{"compound": "amorphous InGaO_x (In/Ga = 1/5)", "system": "Ga atom (with a share of the trapped electrons; neighbours O at 1.89, 1.89 and 1.91 Å; nearest metal In at 2.58 Å; 3.81 Å from the defect) at an O vacancy holding one H (charge -1; as H on metal; the missing O was bonded to 3 Ga; nearest metals Ga at 1.7 Å, Ga at 1.8 Å, Ga at 2.2 Å, In at 3.2 Å and Ga at 3.4 Å)", "method": "HSE06 ΔSCF on r²SCAN geometries", "remark": "not checked against measurements; a learned potential made the glass; metals trap two of the electrons, and in HSE06 such forms are almost never as stable as charge +1; without the cell's charged background, about 0.2 eV higher per unit of positive charge", "core-level Ga 2p binding-energy shift (relative to its element's mean in the defect-free film) [eV]": -0.98}
{"compound": "a-InGaZnO (In:Ga:Zn = 1:4:1)", "system": "Ga atom (neighbours O at 1.81, 1.85 and 1.87 Å; H at 1.63 Å; nearest metal Ga at 3.00 Å; 1.63 Å from the defect) at an O vacancy holding two H (charge +2; as one H on metal and a hydroxyl; the missing O was bonded to 3 Ga and 1 Zn; nearest metals Ga at 1.8 Å, Ga at 2.0 Å, Ga at 2.4 Å, Zn at 2.7 Å and Ga at 3.5 Å)", "method": "LAK ΔSCF on r²SCAN geometries", "remark": "not checked against measurements; a learned potential made the glass; without the cell's charged background, about 0.2 eV higher per unit of positive charge", "core-level Ga 2p binding-energy shift (relative to its element's mean in the defect-free film) [eV]": -0.03}
{"compound": "a-InGaZnO (In:Ga:Zn = 2:3:1)", "system": "Ga atom (with a share of the trapped electrons; neighbours O at 1.88, 1.90 and 2.02 Å; nearest metal Ga at 2.44 Å; 1.7 Å from the defect) at an O vacancy (charge 0; the missing O was bonded to 2 Ga and 1 Zn; nearest metals Ga at 1.6 Å, Ga at 1.7 Å, Zn at 2.7 Å, Ga at 3.4 Å and Zn at 3.5 Å)", "method": "HSE06 ΔSCF on r²SCAN geometries", "remark": "not checked against measurements; a learned potential made the glass", "core-level Ga 2p binding-energy shift (relative to its element's mean in the defect-free film) [eV]": 0.05}
{"compound": "reduced-density amorphous InGaZnO4 (ρ = 4.75 g cm⁻³)", "system": "nearest metal to an H on metal at an O vacancy holding one H (charge +1)", "method": "HSE06 ΔSCF on r²SCAN geometries", "remark": "not checked against measurements; a learned potential made the glass; without the cell's charged background, about 0.2 eV higher per unit of positive charge; some sites include a lasting rearrangement of the glass", "core-level Ga 2p binding-energy shift (relative to its element's mean in the defect-free film, mean over 13 sites where that is Ga) [eV]": 0.35, "core-level Ga 2p binding-energy shift (relative to its element's mean in the defect-free film, lowest of 13 sites where that is Ga) [eV]": -0.14, "core-level Ga 2p binding-energy shift (relative to its element's mean in the defect-free film, highest of 13 sites where that is Ga) [eV]": 1.01}
{"compound": "amorphous Al2O3 film on amorphous InGaZnO4", "system": "Ga atom (bonded to 3 O at 1.80 to 1.82 Å and 1 S at 2.25 Å; bonded to the added S; 1.0 Å into the amorphous InGaZnO4 from the interface) at an O vacancy with added S (charge 0; 1.6 Å into the amorphous InGaZnO4 from the interface) in a stack", "method": "r²SCAN ΔSCF on HSE06 geometries", "remark": "atoms' shifts narrowly missed their lab check; one small model of the interface", "core-level Ga 2p binding-energy shift (relative to the mean line inside the amorphous InGaZnO4 without the defect) [eV]": -0.33}
{"compound": "MgO", "space_group": "Fm-3m, no. 225", "system": "Ga substituting for Mg next to Li substituting for Mg, charge 0, atom: Ga with 6 O at 1.99 to 2.08 Å, part of the defect", "method": "PBEsol ΔSCF on r²SCAN geometries", "remark": "such values missed their lab check, which had only other elements", "core-level Ga 2p binding-energy shift (relative to Ga on Mg's site at charge +1) [eV]": -0.43}
{"compound": "SiO2 on the polar faces of GaN", "system": "Ga atom (bonded to 2 N at 1.91 to 1.94 Å and 1 Ga at 2.47 Å; 2.5 Å from the defect's centre; 1.4 Å into the GaN from the interface at the Ga face (0001) of GaN) at an N vacancy with added F (charge 0; 0.2 Å into the GaN from the interface at the Ga face (0001) of GaN) in a stack", "method": "r²SCAN ΔSCF on HSE06 geometries", "remark": "atoms' shifts narrowly missed their lab check; one small model of the interface", "core-level Ga 2p binding-energy shift (relative to the mean line inside the GaN without the defect) [eV]": 0.21}
{"compound": "amorphous In-Ga oxide (In:Ga = 2:1)", "system": "Ga atom (neighbours O at 1.82, 1.86 and 1.88 Å; H at 1.61 Å; nearest metal Ga at 3.14 Å; 1.61 Å from the defect) at an O vacancy holding one H (charge +1; as H on metal; the missing O was bonded to 2 In and 1 Ga; nearest metals Ga at 1.9 Å, In at 2.3 Å, In at 2.6 Å, In at 3.2 Å and In at 3.4 Å)", "method": "HSE06 ΔSCF on r²SCAN geometries", "remark": "not checked against measurements; a learned potential made the glass; without the cell's charged background, about 0.2 eV higher per unit of positive charge", "core-level Ga 2p binding-energy shift (relative to its element's mean in the defect-free film) [eV]": 0.31}